Simulation summary

ordered CdSe$_{0.2}$Te$_{0.8}$ (I$\bar{4}$m2, #119), neutral antisite Se on the Te sublattice (site 2 of 2), 30-atom supercell, referenced to the pure elements by HSE06 (remark: doubtful: it includes the strain energy of another functional's geometry) => defect formation enthalpy ΔH$_{f}$ -0.30 eV
Ti3Ni3Ge2Si (P-62m), (10-10) surface, 16.0 Å film by BEEF-vdW (remark: doubtful: it includes the strain energy of another functional's geometry) => surface energy 2.20 J m-2
Cr$_{2}$GaC (chromium gallium carbide) (R$\bar{3}$m, #166) by PBEsol => lowest zone-centre optic mode frequency (negative when imaginary) 114.4 cm⁻¹
ordered Mg$_{0.5}$Cd$_{0.5}$S$_{0.5}$Te$_{0.5}$ (R3m, #160), (11$\bar{2}$0) slab, 6.5 Å slab by r2SCAN => calculated E$_{g}$ 2.29 eV
RbNaSe (P4/nmm), (100) surface, 9.6 Å film by MGGAC => ionization energy 3.89 eV
L21 ZrAu$_{2}$In, neutral antisite Zr on the In sublattice, 32-atom host supercell by r2SCAN => density of states within about 0.4 eV of the Fermi energy 0.394 states/eV per atom
Ag$_{4}$SbSe$_{4}$ (C2/m, #12), (110) slab, 7.4 Å slab by rMS-RPBEl (remark: doubtful: the gap is so narrow that the bands may be crossed or inverted) => calculated E$_{g}$ 0.08 eV
La3Ga3Al8 (Immm), Sn substituting for Ga (10-fold site), 1 in 9 by PBEsol => density of states within about 0.4 eV of the Fermi energy 0.388 states/eV per atom
D0c Pt$_{3}$Al, Bi on the Al site, 1/8 substitution by r2SCAN => substitution energy E$_{sub}$ 3.10 eV
L12 Ni$_{3}$Sn, Ru on the Sn site, 1/8 substitution by r2SCAN (remark: doubtful) => total spin moment per cell 5.95 Bohr magnetons
LaPtPdIn (P6$_{3}$mc, #186), (10$\bar{1}$0) slab, 4.0 Å slab by optB86b-vdW => density of states within about 0.2 eV of the Fermi energy 0.744 states/eV per atom
MgPt2Si2 (C2/m), (100) surface, 9.9 Å film by r2SCAN-L (remark: doubtful: it includes the strain energy of another functional's geometry) => surface energy 1.25 J m-2
CaAgZn$_{4}$ (F$\bar{4}$3m, #216), neutral vacancy on the Zn sublattice, 24-atom supercell, referenced to the pure elements by PBEsol => defect formation enthalpy ΔH$_{f}$ 0.27 eV
NbMo$_{6}$ (R$\bar{3}$, #148), (10$\bar{1}$0) slab, 3.4 Å slab by HSE12s => density of states within about 0.2 eV of the Fermi energy 0.964 states/eV per atom
CsLiMgS2 (I-4m2), neutral Cs interstitial, 25-atom cell, from the pure elements by HSE06 (remark: doubtful: it includes the strain energy of another functional's geometry) => defect formation enthalpy ΔH$_{f}$ 3.76 eV
Sc2InAl2N5 (Imm2), neutral In-on-Al antisite (site 1 of 2), 50-atom cell, from the pure elements by PBEsol => defect formation enthalpy ΔH$_{f}$ 3.18 eV
AuBiTe, (001) surface slab, thickness ≈ 10 Å, indices referred to the ordered cell by r2SCAN => ionization energy 4.60 eV
β-ZnP2 (P21/c), Cl substituting for P (site 3 of 4), 1 in 16 by PBEsol => substitution energy E$_{sub}$ 0.54 eV
BeSnSb$_{2}$, (110) surface slab, around 11 Å in thickness, indices relative to the ordered structure's axes, outermost Sb exchanged for P by v2-sregTM => CBM depth below vacuum 4.75 eV
hexagonal delafossite ScCuO$_{2}$, Ir on the Cu site, 1/8 substitution by vdW-DF-cx => total spin moment per cell 1.999 Bohr magnetons, maximum atom-resolved spin moment 1.407 Bohr magnetons
Mg2AgAlTe4 (I-42m), Ti substituting for Al, 1 in 5 by DD-PBE0 (remark: doubtful) => calculated max. energy gap near E$_{F}$ 2.052 eV
CoPd$_{2}$Ni (R3m, #160) by r2SCAN => density of states within about 0.2 eV of the Fermi energy 0.957 states/eV per atom, electron spin polarization in an energy window around E$_{F}$ -71.19 %, maximum atom-resolved spin moment 2.170 Bohr magnetons
La$_{2}$Cu$_{6}$P$_{3}$ (P$\bar{6}$2m, #189), (10$\bar{1}$0) slab, 6.2 Å slab by HSE06 => work function Φ 2.72 eV
ordered Hf$_{0.75}$Ti$_{0.25}$O$_{2}$ (P$\bar{4}$3m, #215), N on the O site (3-fold site), 1/16 substitution by HSE06 => calculated max. energy gap near E$_{F}$ 2.801 eV, calculated HOMO-LUMO energy gap ΔE$_{HL}$ 2.801 eV, total spin moment per cell 1 Bohr magnetons, maximum atom-resolved spin moment 0.538 Bohr magnetons
ordered InP$_{0.6}$Sb$_{0.4}$ (C2, #5), (100) slab, 14.5 Å slab by LDA (remark: doubtful: it includes the strain energy of another functional's geometry) => surface energy 0.85 J m-2
Sc$_{5}$RhPd$_{4}$ (P4/mmm, #123), neutral vacancy on the Pd sublattice (8-fold site), 40-atom supercell, referenced to the pure elements by r2SCAN+SOC (remark: doubtful: it includes the strain energy of another functional's geometry) => defect formation enthalpy ΔH$_{f}$ 2.24 eV
Mo$_{3}$Co (Pm$\bar{3}$n, #223), Ni on the Co site, 1/8 substitution by PBEsol+DMFT => largest paramagnetic-state d-shell local moment at long times 0.485 Bohr magnetons, maximum instantaneous local moment of a d shell 1.761 Bohr magnetons
BaLa$_{2}$Co (R3m, #160) by PBEsol => lowest zone-centre optic mode frequency (negative when imaginary) 26.53 cm⁻¹
ordered K$_{1.5}$Na$_{0.5}$PO$_{3}$F (P$\bar{3}$m1, #164), neutral interstitial P, 42-atom host supercell by DSH (remark: doubtful) => calculated max. energy gap near E$_{F}$ 4.681 eV
KCuH$_{2}$ (C2/m, #12) by PBEsol => cell length a 11.05 angstrom, unit-cell edge length b 4.617 angstrom, unit cell dimension c 5.607 angstrom, calculated density 2.810 g/cc, mean NN distance 1.979 angstrom, conventional unit cell angle β 120.2 °
In2TeS (R3m) by r2SCAN+D3(BJ) => ΔH$_{f}$ -0.56 eV/atom
La5Rh2Ge (Fmmm) by r2SCAN => density of states within about 0.4 eV of the Fermi energy 0.849 states/eV per atom